MS2 gives Pb4CGe3 (#115) (remark: doubtful: it includes the strain energy of another functional's geometry) an energy of formation of 0.7 eV per atom.
HSE06 predicts that SrSnBr6 (Fm-3m) has a volume of 45 Å³ per atom.
r2SCAN gives LiCu3TiTe4 (P-43m) (+1.5% biaxial strain in the (111) plane) (remark: without LO-TO splitting) a top optical phonon of 309 cm⁻¹.
r2SCAN gives SrCaSn2O6 (#26) a density of 5.963 g/cm³, a mean distance to the nearest neighbour of 2.130 Å, a lattice constant a of 8.006 Å, a lattice constant b of 5.616 Å, a lattice constant c of 5.712 Å and a mean distance from the Sn site to its 6 nearest neighbours of 2.065 Å.
PBEsol predicts that SrLa2 (#139) has a resistivity times mean free path, ρλ (mean over directions) of 19.38 10⁻¹⁶ Ω m², a resistivity times mean free path, ρλ (in the basal plane) of 14.95 10⁻¹⁶ Ω m², a resistivity times mean free path, ρλ (along c) of 47.60 10⁻¹⁶ Ω m², a Poisson's ratio (Hill average) of 0.242, a longitudinal speed of sound in a polycrystal of 2.719 km/s and a transverse speed of sound in a polycrystal of 1.586 km/s.
PET-OMat-S (machine-learned potential) predicts that vacancy-ordered double perovskite Cs2HfBr6 (#225) has a volume of 39 Å³ per atom.
vdW-DF3-opt2 gives BaSr2Mg (#225) (remark: without LO-TO splitting) a top optical phonon of 121 cm⁻¹.
HSE06 predicts that InAl2P3 (#119) (+1% axial strain in the [001] direction) has a calculated smallest direct gap of 2.559 eV.
PET-OMAD-S (machine-learned potential) predicts that Ge6SiC (#156) has a volume of 20 Å³ per atom.
optB86b-vdW gives Be2Zn3S2Se3 (#160) (remark: doubtful: it includes the strain energy of another functional's geometry) an energy of formation of -0.8 eV per atom.
PET-OMat-S (machine-learned potential) gives InGa3Sb4 (#160) a bulk modulus of 40 GPa.
PET-MAD-S 1.6 (machine-learned potential) gives CaSiN2 (#122) an energy of formation of -1.5 eV per atom.
PBEsol gives MgZn3Se4 (#215) (fixed MgZn3S4 cell) a static permittivity of 8.
LDA predicts that Ni4Cu3 (R3) (remark: doubtful: it includes the strain energy of another functional's geometry) has an energy of formation of 0.0 eV per atom.
vdW-DF3-opt1 predicts that TiSn2O6 (#162) (fixed ZrSn2O6 cell) has a calculated smallest direct gap of 2.228 eV.
rev-vdW-DF2 predicts that 1T-HfSe2 (#164) (-0.8% axial strain in the [11-20] direction) has a volume of 25 Å³ per atom.